Calculated properties

Ac2SeSCl2 (space group P-4m2); LAK (remark: doubtful: it includes the strain energy of another functional's geometry); AcSCl–AcSeCl mixing energy (F-43m endmembers as reference) 3.594 meV/atom